RbCO (space group No. 139) was studied in r2SCAN, where its calculated minimum direct energy gap equals 2.68 eV.